Simulation summary

compound  space group  system  method  remark  result
TaSn₃S₂Se₆  P3m1, #156  -  r2SCAN+D3(BJ)  -  density of states within about 0.4 eV of the Fermi level 0.208 states/eV per atom
Ni10HgAu  C2/m  -  PBEsol  -  density of states within about 0.4 eV of the Fermi level 1.499 states/eV per atom; spin polarisation near the Fermi level -56.51 %; largest spin moment on one atom 0.571 μB
Mg₄NiRhPd₂Sb₄  I222, #23  on the lattice of Mg4NiRhCo2Sb4  HSE06  -  density of states within about 0.4 eV of the Fermi level 0.357 states/eV per atom
NiTi  P31m, #157  +2% uniaxial strain along [0001]  PBEsol  -  density of states within about 0.4 eV of the Fermi level 1.152 states/eV per atom; largest spin moment on one atom 0.000 μB; energy relative to the unstrained cell 1.057 meV/atom; uniaxial stress, positive in tension 1.688 GPa
V5Ge3  P63/mcm  +1% uniaxial strain along [1-100]  r²SCAN  doubtful  density of states within about 0.4 eV of the Fermi level 0.693 states/eV per atom; spin polarisation near the Fermi level 14.65 %; largest spin moment on one atom 1.151 μB; energy relative to the unstrained cell 0.889 meV/atom; uniaxial stress, positive in tension 2.333 GPa
Mn₂Co₃Si  P6₃/mmc, #194  -  HSE12s  -  density of states within about 0.4 eV of the Fermi level 0.341 states/eV per atom; spin polarisation near the Fermi level -18.69 %; largest spin moment on one atom 4.423 μB
Zr₂Nb₂Ta₄SiGe₃  I4mm, #107  -0.8% uniaxial strain along [001]  r²SCAN  -  density of states within about 0.4 eV of the Fermi level 0.413 states/eV per atom; energy relative to the unstrained cell 1.133 meV/atom; uniaxial stress, positive in tension -2.581 GPa
Ir₂₁B₆Sn₂  Fm3̄m, #225  at 10 GPa  SCAN+rVV10  -  density of states within about 0.4 eV of the Fermi level 0.571 states/eV per atom
La₃Sb₂Te  P6₃/mmc, #194  -  r²SCAN  -  density of states within about 0.4 eV of the Fermi level 0.397 states/eV per atom
güggenite (MgCu₂O₃)  -  +0.5% uniaxial strain along [100]  PBEsol  doubtful: the average over energy may be far from the value at the Fermi level itself, and can even change the other way  density of states within about 0.4 eV of the Fermi level 0.358 states/eV per atom
Sc3YN2  P63/mmc  -1.2% biaxial strain in the (0001) plane  r²SCAN  -  density of states within about 0.4 eV of the Fermi level 0.698 states/eV per atom; energy relative to the unstrained cell 4.254 meV/atom; mean in-plane stress, positive in tension -3.440 GPa
Sc₂IrCo  I4₁/amd, #141  -  PBEsol  -  density of states within about 0.4 eV of the Fermi level 0.416 states/eV per atom; spin polarisation near the Fermi level 12.08 %; largest spin moment on one atom 0.371 μB; energy relative to the P4/mmm order with 67% unlike pairs 0.526 meV/atom
TiNb2Ru4Al  R3m  R3m order with 50% unlike pairs  r²SCAN  -  density of states within about 0.4 eV of the Fermi level 0.484 states/eV per atom; energy relative to the R-3m order with 100% unlike pairs 12.88 meV/atom
RhSn2  Fddd  -  PBEsol  -  density of states within about 0.4 eV of the Fermi level 0.448 states/eV per atom
Pd₃NiSn₂Sb₆  R3̄, #148  -  vdW-DF-C09  -  density of states within about 0.4 eV of the Fermi level 0.433 states/eV per atom
TiSb₄  Ibam, #72  -  BEEF-vdW  -  density of states within about 0.4 eV of the Fermi level 0.614 states/eV per atom
Hf₄MoS₈Te₂  P3m1, #156  -  MVS  -  density of states within about 0.4 eV of the Fermi level 0.325 states/eV per atom
BaSrZrTaO6  P4/nmm  +2.25% shear strain between [001] and [110]  HSE06  -  density of states within about 0.4 eV of the Fermi level 0.173 states/eV per atom; energy relative to the unstrained cell 1.614 meV/atom; shear stress 1.613 GPa
Ba5Sr3Ca2Zn2  Imm2  -  rev-vdW-DF2  -  density of states within about 0.4 eV of the Fermi level 1.214 states/eV per atom
In₂BiS₄  Imma, #74  -  r²SCAN  doubtful: the average over energy may be far from the value at the Fermi level itself, and can even change the other way  density of states within about 0.4 eV of the Fermi level 0.255 states/eV per atom
MoSn₃S₂Se₆  P3m1, #156  -  r2SCAN-L  doubtful: the average over energy may be far from the value at the Fermi level itself, and can even change the other way  density of states within about 0.4 eV of the Fermi level 0.300 states/eV per atom
W6Mo3Cr3C7N5  P1  +1% biaxial strain in the (001) plane, other dimensions held  r²SCAN  -  density of states within about 0.4 eV of the Fermi level 0.336 states/eV per atom; energy relative to the unstrained cell 5.076 meV/atom; mean in-plane stress, positive in tension 8.121 GPa
ZrNbZn₆  Cmmm, #65  P4/mmm order  vdW-DF2  -  density of states within about 0.4 eV of the Fermi level 0.544 states/eV per atom
CoAg  R-3m  spins alternating (11-20) planes  LDA  -  density of states within about 0.4 eV of the Fermi level 1.619 states/eV per atom; largest spin moment on one atom 1.324 μB
Co₂NiIr₂Al₅  P1, #1  Cm order  PBEsol  -  density of states within about 0.4 eV of the Fermi level 0.458 states/eV per atom; spin polarisation near the Fermi level 3.76 %; largest spin moment on one atom 0.384 μB
Nb₁₁W  Immm, #71  -  HSE06  -  density of states within about 0.4 eV of the Fermi level 1.102 states/eV per atom
HfZrVS₆  Cm, #8  spins alternating (010) planes  rVV10  -  density of states within about 0.4 eV of the Fermi level 0.426 states/eV per atom; largest spin moment on one atom 1.050 μB; energy relative to the ferromagnetic start 6.37 meV per V atom
V₂TaNbO₈  Pnc2, #30  at 12 GPa  PBEsol  -  density of states within about 0.4 eV of the Fermi level 0.354 states/eV per atom; spin polarisation near the Fermi level 49.94 %
InSbSe₄  P1̄, #2  -  r2SCAN+D3(BJ)  -  density of states within about 0.4 eV of the Fermi level 0.362 states/eV per atom
Hf₈Ru₃Pd  P4/mmm, #123  -  r²SCAN  -  density of states within about 0.4 eV of the Fermi level 0.849 states/eV per atom; shear modulus (Hill average) 73.68 GPa; Young's modulus (Hill average) 190.5 GPa; elastic constant C11 285.7 GPa; elastic constant C12 87.98 GPa; elastic constant C13 107.8 GPa
TaWO5  C2/c  -  TASK  -  density of states within about 0.4 eV of the Fermi level 0.261 states/eV per atom
VRu₂Ga  P4/mmm, #123  -  BLYP  -  density of states within about 0.4 eV of the Fermi level 0.556 states/eV per atom